First-principles data

alpha-Ga2O3 in R-3c, P substitutional on Ga, neutral, 1e20 defects/cm³, averaged over directions / HSE06 (partly with r2SCAN force constants) + T-matrix and Boltzmann transport (remark: the same calculation in r2SCAN missed its lab check) / phonon thermal conductivity degradation (T = 300 K) 13 % / increase in inverse thermal conductivity at 300 K 10 m K/kW